{"compound": "InVO4", "space_group": "Cmcm", "system": "(010) surface", "method": "r²SCAN", "surface energy σ [J m-2]": 0.87}
{"compound": "NiAs-type NbS", "system": "(10-10) facet", "method": "RPBE", "Ead of N using RPBE [eV]": -0.27}
{"compound": "Ca7 Mn1 Se16 Sn4", "space_group": "C2/m", "method": "HSEsol", "V/N [Å^3/atom]": 27.3}
{"compound": "Hg1 Se5 Zn4", "space_group": "I-4", "method": "derived from a search for surface states (r2SCAN+rVV10)", "remark": "may differ on a face or cut of like energy", "bulk bandgap retention at the surface with a semilocal functional [%]": 100}
{"compound": "Cs2 Sn1 Te4", "space_group": "Pnma", "system": "(301) facet", "method": "r2SCAN+rVV10", "surface energy σ [J m-2]": 0.32}
{"compound": "Co1 Ga1 Zr1", "space_group": "Imma", "method": "r²SCAN", "ΔEf [eV atom⁻¹]": -0.44}
{"compound": "Cu1 S3 Sb1", "space_group": "R-3", "method": "DD-RSH-CAM with spin-orbit coupling", "calculated energy gap [eV]": 1.10}
{"compound": "LaNi4Pt", "space_group": "Cmmm", "method": "r²SCAN", "shear modulus of elasticity [GPa]": 69, "modulus of elasticity in tension [GPa]": 180}
{"compound": "Ir2 Si1", "space_group": "Pnma", "system": "(210) facet", "method": "DFT-LDA", "surface energy σ [J m-2]": 2.42}
{"compound": "UCCl", "space_group": "C2/m", "method": "r2SCAN+rVV10", "calculated density [g/cm³]": 7.93, "E_compound − E_competing phases [meV/atom]": -23, "cohesive energy [eV atom⁻¹]": 6.22, "Fermi-level density of states [per eV per atom]": 0.07}
{"compound": "L12 Fe3Ga", "system": "(111) facet", "method": "RPBE", "Ead of H using RPBE [eV]": -0.87, "ΔE_OH* (RPBE) [eV]": -0.48, "relative adsorption energy Ead(H) − Ead(OH) at the RPBE level [eV]": -0.39}
{"compound": "F2 O5 S2", "space_group": "P-42_1c", "method": "r2SCAN+rVV10", "depth of the in-gap state of the self-trapped hole [eV]": 2.36, "STH binding energy [eV]": 0.971}
{"compound": "Ca1 O2 V1", "space_group": "R-3m", "system": "(10-14) facet", "method": "r2SCAN+U", "NH3 adsorption energy at a metal or metalloid cation site [eV]": -0.68}
{"compound": "Cu3 Li4 Mn5 O16", "space_group": "C2/m", "method": "r²SCAN", "V/N [Å^3/atom]": 9.7}
{"compound": "Fe1 Ga1 Mg1 O4", "space_group": "Imma", "method": "HSE", "calculated minimum direct energy gap [eV]": 3.64}
{"compound": "Gd1 Ge1 Ni1", "space_group": "Pnma", "method": "r²SCAN", "V/N [Å^3/atom]": 18.0}
{"compound": "kesterite-type Cu2ZnSiS4", "system": "(110) facet", "method": "r²SCAN", "surface energy σ [J m-2]": 0.71}
{"compound": "inverse spinel Zn2SnO4", "space_group": "Imma", "method": "r2SCAN+rVV10", "conduction-band effective mass [m_e]": 0.25, "experiment": "Zn2SnO4 (Fd-3m): electron mass = 0.23 m_e"}
{"compound": "La1 Li1 Te4 Tl1", "space_group": "P4/nmm", "method": "r2SCAN+rVV10", "calculated density [g/cm³]": 6.65, "E_compound − E_competing phases [meV/atom]": 12, "cohesive energy [eV atom⁻¹]": 3.62, "Fermi-level density of states [per eV per atom]": 0.28}
{"compound": "Bi2MgSnO6", "space_group": "R3", "method": "r²SCAN", "ΔEf [eV atom⁻¹]": -1.78}
{"compound": "Sb8 Te3", "space_group": "R-3m", "method": "r2SCAN+rVV10", "net magnetization [μ_B/atom]": 0.00}
{"compound": "Pb3 S4 Sr1", "space_group": "R-3m", "method": "HSE", "calculated energy gap [eV]": 1.43}
{"compound": "Ga2 In6 O8 Pt1", "space_group": "Fm-3m", "method": "r²SCAN", "ΔEf [eV atom⁻¹]": -1.67}
{"compound": "Br4 Cs2 Mg1", "space_group": "Pnma", "method": "r²SCAN", "high-frequency dielectric constant ε∞ (r2SCAN)": 2.70}
{"compound": "Ge7 Rh3", "space_group": "Im-3m", "system": "(111) facet, slab: large", "method": "RPBE", "Ead of H using RPBE [eV]": 0.07, "ΔE_CO* (RPBE) [eV]": -1.05, "relative adsorption energy Ead(H) − Ead(CO) at the RPBE level [eV]": 1.12}
{"compound": "Cd1 Pt2 Sr2", "space_group": "Immm", "system": "(112) facet", "method": "r²SCAN", "workfunction [eV]": 2.88}
{"compound": "cubic Sr2Si", "space_group": "Fm-3m", "method": "r²SCAN", "net magnetization [μ_B/atom]": 0.00}
{"compound": "Lu2Ag2Sn", "space_group": "P4/mbm", "system": "(111) surface", "method": "r²SCAN", "remark": "perhaps lowered by a distortion", "surface energy σ [J m-2]": 1.13}
{"compound": "Ca1 Sb2 Te4", "space_group": "R-3m", "method": "r2SCAN+rVV10", "calculated density [g/cm³]": 5.72, "E_compound − E_competing phases [meV/atom]": 39, "cohesive energy [eV atom⁻¹]": 3.15}
{"compound": "Al48ZrGe11O96", "space_group": "C2/m", "method": "HSE", "calculated energy gap [eV]": 5.76}
{"compound": "CoNi7Si8", "space_group": "P-1", "system": "interstitial C", "method": "r²SCAN", "binding energy for single-C insertion [eV]": -3.08, "relaxation volume of one C interstitial [Å3]": 8.7, "net spin moment change of the simulation cell after inserting one carbon atom [μ_B]": 0.00}
{"compound": "Ag1 O2 Pd1", "space_group": "P2/m", "method": "r²SCAN", "V/N [Å^3/atom]": 13.2}